First-principles data

amorphous form of InGaZnO4, O atom (neighbours In at 2.08 Å (which has 5 O), In at 2.11 Å (5 O), In at 2.14 Å (6 O)), defect-free quenched configuration #4, spectral broadening 1 eV, measured ZnO peak used as the energy calibration standard by r²SCAN with a full core hole (remark: such values missed their lab check; a learned potential made the glass) => oxygen K-edge photoabsorption onset (defined by σ reaching 0.25 Mb) 531.16 eV, centre of gravity of the oxygen K-edge X-ray absorption spectrum over 528–548 eV 538.00 eV, O K-edge NEXAFS peak position (1st of 4) 532.8 eV, E_peak (O K-edge XAS, 2nd of 4 peaks) 534.8 eV, O K-edge XANES peak position (peak 3 of 4) 537.1 eV, O K-edge XAS peak position (4th of 4 peaks) 542.2 eV
otherwise hydrogen-covered silicon (110) face, band of the Si-Cl stretch of Cl bonded to Si (one mode per cell) at the reacting site before the step SiH2Cl* → SiH* + HCl(g) (at two bonded surface atoms (Ge-SiH2Cl and Ge-H)), supercell cross-section 1.3 nm² by r²SCAN+rVV10 => band position (harmonic approximation) 531 cm⁻¹, harmonic vibrational frequency upon H-to-D isotopic substitution 520 cm⁻¹
SiH3* dissociation to SiH2* + H* at the (0001) surface of ruthenium by optB88-vdW//rev-vdW-DF2 (remark: not checked against measurements) => surface reaction energy ΔE, each adsorbate in its own cell -0.13 eV
MoOBr3* dissociation to MoBr3* + O* at the (321) surface of molybdenum by rev-vdW-DF2 (remark: this method missed its lab check; further bonds break past the saddle; the top lies below the separated reactants or products) => Ea from the adsorbed reactant 0.25 eV
reaction Ru(acac)* → Ru(CH3C(O)CC(CH3)O)* + H* on Al-terminated RuAl(100), acac: acetylacetonate by r²SCAN+rVV10//rev-vdW-DF2 (remark: this method puts whole depositions too far uphill) => surface reaction energy ΔE, each adsorbate in its own cell 0.93 eV
second transition state for Ge–Si bond breaking in SiGe wet etching by aqueous F⁻ (cluster model Ge(OH)2F-SiH3), 3 further explicit waters, etchant at 1 mol/L, associative path; at this point: Ge-Si breaks by B3LYP-D4/C-PCM => Ge-Si bond distance (bond to the leaving group) 3.532 Å, magnitude of the imaginary wavenumber 114 cm⁻¹
crystalline SiO2 in the α-cristobalite form, (101) face, with 4.9 F atoms/nm², etch step (*O)2SiF2 + H(g) → (*O)SiHF2 + *O• (H• breaking the Si-O back bond, from the Si side; once the site has reacted with 1 HF), 1.63 nm^2 surface supercell by HSE06-D3(BJ)//r²SCAN+rVV10 with a CCSD(T) cluster correction (remark: not checked against measurements; other bonds change too) => ΔE_rxn (separated reactants → product) 1.96 eV
gaseous TeOCl, name: chlorooxotellurium by B2GP-PLYP-D3(BJ)//ωB97X-D3(BJ) (remark: a ground state's spin is unsure) => adiabatic EA 2.23 eV
a free-standing (011) film of 8 cation layers cut from antipolar orthorhombic (Pbca) HfO2, indexed on a 10.0 × 5.2 × 5.0 Å cell, bare by r²SCAN+rVV10 (remark: the same calculation in HSE06 missed its lab check; the k-mesh can miss a band edge) => IE from the bulk valence band edge (two-face mean) 7.01 eV
hexafluorobutadiene adsorbed on bare monoclinic ZrO2(-111), coverage 0.75 per nm², reacted: split into C4F4 (on O and Zr) and 2 × F (on Zr), 2 C-F bonds opened by r²SCAN+rVV10 (remark: not checked against measurements; other products may be lower) => adsorption energy of the reacted state relative to the gas-phase molecule (negative if exothermic) -4.17 eV
wurtzite AlN with 8.33% Lu on the cation sublattice, (0001) film, in-plane biaxial strain -3%, a single quasi-random Al44Lu4N48 configuration, best (lowest) unconstrained path found for reversing P in 48 f.u. by r²SCAN+rVV10 => V/N_cation at the transition state 21.30 Å³, lattice parameter ratio c/a of the transition-state structure 1.714, calculated E_gap (at the transition state) 4.16 eV
Si-Si bond-breaking attack of HF2⁻(aq) on the SiH(SiH3)(OH)-SiH3 cluster model of silicon, associative pathway, 3 additional explicit waters, etchant concentration 1 mol/L by DLPNO-CCSD(T)/CBS//B3LYP-D4 plus ωB97M-V/SMD solvation (remark: this method missed its lab check) => free energy of activation ΔG_act (25 °C, max. rise from reactants or any prior minimum) 74.2 kJ mol⁻¹, log10 k (Eyring, per bond, k in s⁻¹, 25 °C, 1 M etchant) -0.2